Computed values

PBE gives Bi3As5 in R3m (remark: doubtful: differences from other cells or methods may come from unequal k-meshes, smearings or other settings) a lattice constant c of 11.22 Å.

r2SCAN gives a 2D form of Pb4Te3Se (remark: doubtful: it includes the strain energy of another functional's geometry) an energy of formation of -0.42 eV/atom.

HSEsol predicts that the Si2GeSn(11-20) surface in P3m1 (slab thickness 8.2 Å, H-passivated) has an electron affinity of 3.13 eV.

SCAN predicts that the zincblende AlP(110) surface in F-43m (slab thickness = 13.5 Å) (remark: doubtful: it includes the strain energy of another functional's geometry) has a surface energy of 1.06 J/m2.

SevenNet-0 (machine-learned potential) predicts that ScGaAlInO6 in R3 has a shear modulus (Hill average) of 63.56 GPa, a Young's modulus (Hill average) of 164.3 GPa, an elastic constant C11 of 268.4 GPa, an elastic constant C12 of 112.1 GPa, an elastic constant C13 of 62.59 GPa and an elastic constant C33 of 202.9 GPa.

MACE-MPA-0 (machine-learned potential) gives AcH2 in Fm-3m a volume of 16.9 Å³/atom.

PBEsol predicts that In4Y2ScAlN8 in P3m1 has a volume of 15.2 Å³/atom.

r2SCAN+rVV10 gives a 2D form of 1T-CrTe2 (2 layers thick) a work function of 5.44 eV.

LDA gives a neutral vacancy on the Ga sublattice (6-fold site) in Mg2Ga3AlO8 in Imm2 (28-atom supercell) a net spin moment of the cell of 2.999 μB and a largest spin moment on one atom of 0.374 μB.

PBEsol predicts that the Fe3Co(010) surface in Cmmm (slab thickness = 4.0 Å) has a net moment of 2.46 μB/atom.

HSE06@PBE gives InGaAlAs3 in P63mc a calculated smallest direct gap of 0.829 eV.

r2SCAN+D3(BJ) predicts that Sc2AlInN4 in Cm has a hole mass (harmonic mean over directions) of 0.552 m_e, a shear modulus (Hill average) of 144.3 GPa, a Young's modulus (Hill average) of 354.7 GPa, a highest zone-centre vibration of the computed cell of 674.5 cm⁻¹ and an energy of mixing from ScInN2 and ScAlN2 in the C2/m structure of 30.86 meV/atom.